DFT results

formula, space group, theory, remark, "energy of mixing ΔE_mix (reference states: Au3Ag4In5 and Sn3Ag4In5, both in space group Cm) [meV per atom]"
Sn2AuAg4In5, Cm, DFT-PBEsol, doubtful: the cell and its end members may not have kept one structure, 23.66